{"compound": "intermetallic HfHgGa2", "space_group": "C2/m", "method": "r2SCAN meta-GGA", "D(E) averaged from about 0.4 eV below to about 0.4 eV above EF [states/eV per atom]": 0.313}
{"compound": "cubic Laves phase Co2Ti", "system": "As incorporated on the Ti sublattice, substitution level 1/8", "method": "MS-PBEl", "substitution energy [eV]": -0.6}